amorphous Ga2O3, Ga atom (bonded to 4 O at 1.83 to 1.91 Å) (the higher in coupling of 2 such), defect-free, melt-quenched sample 5 by HSE06 on r2SCAN geometries (remark: such values missed their lab check; a learned potential made the glass) => quadrupole coupling C_Q of ⁷¹Ga 15.8 MHz
a-InGaO (In:Ga = 1:5), Ga atom (bonded to 4 O; 3.94 Å from the defect) at interstitial H (charge -1; as H on metal; nearest metals In at 1.7 Å, Ga at 2.3 Å, Ga at 2.7 Å, Ga at 2.9 Å and Ga at 3.0 Å) by HSE06 on r2SCAN geometries (remark: such values missed their lab check; a learned potential made the glass; usually not the lowest form at this charge; includes a lasting rearrangement of the glass) => quadrupole coupling C_Q of ⁷¹Ga -15.2 MHz
a-InGaZnO (In:Ga:Zn = 1:4:1), Ga atom (bonded to 5 O; 3.92 Å from the defect) at an O vacancy (charge 0; the missing O was bonded to 2 Ga; nearest metals Ga at 1.7 Å, Ga at 1.7 Å, Zn at 2.7 Å, Ga at 2.9 Å and Zn at 3.1 Å) by HSE06 on r2SCAN geometries (remark: such values missed their lab check; a learned potential made the glass; the sign means little, as η is near 1) => quadrupole coupling C_Q of ⁷¹Ga 19.2 MHz
a-GaZnO (Ga:Zn = 5:1), Ga atom (bonded to 4 O; 3.39 Å from the defect) at interstitial H (charge -1; as H on metal; nearest metals Ga at 1.5 Å, Ga at 2.7 Å, Ga at 2.8 Å, Ga at 3.2 Å and Zn at 3.4 Å) by HSE06 on r2SCAN geometries (remark: such values missed their lab check; a learned potential made the glass; usually not the lowest form at this charge) => quadrupole coupling C_Q of ⁷¹Ga 16.5 MHz
a-GaZnO (Ga:Zn = 2:1), Ga atom (bonded to 4 O; 3.07 Å from the defect) (the lower in coupling of 2 such) at an O vacancy (charge +2; the missing O was bonded to 2 Ga and 1 Zn; nearest metals Ga at 1.8 Å, Zn at 2.3 Å, Ga at 2.4 Å, Ga at 3.1 Å and Ga at 3.1 Å) by HSE06 on r2SCAN geometries (remark: such values missed their lab check; a learned potential made the glass) => quadrupole coupling C_Q of ⁷¹Ga -12.0 MHz
a-InGaZnO (In:Ga:Zn = 2:3:1), Ga atom (bonded to 4 O; to 5 O without the defect; 2.08 Å from the defect) at an O vacancy with one H 5.5 Å away (charge +1; as H on metal; the missing O was bonded to 1 In and 2 Ga; the metals nearest to the vacant site are Ga at 1.8 Å, Ga at 2.1 Å, In at 2.3 Å, Ga at 2.8 Å and Ga at 3.3 Å) by r2SCAN (remark: such values missed their lab check; a learned potential made the glass) => quadrupole coupling C_Q of ⁷¹Ga -18.1 MHz, field-gradient asymmetry η 0.77
amorphous Ga-Zn oxide (Ga:Zn = 1:1), Ga atom (bonded to 4 O at 1.83 to 1.86 Å) (the lower in coupling of 2 such), defect-free, quenched sample 6 by r2SCAN (remark: such values missed their lab check; a learned potential made the glass) => quadrupole coupling C_Q of ⁷¹Ga -8.7 MHz, field-gradient asymmetry η 0.77
a-InGaO (In:Ga = 1:2), Ga atom (bonded to 4 O; 3.48 Å from the defect) at an O vacancy (charge +2; the missing O was bonded to 1 In and 3 Ga; nearest metals Ga at 1.8 Å, Ga at 2.3 Å, In at 2.8 Å, Ga at 3.2 Å and Ga at 3.5 Å) by r2SCAN (remark: such values missed their lab check; a learned potential made the glass) => quadrupole coupling C_Q of ⁷¹Ga -12.7 MHz, field-gradient asymmetry η 0.27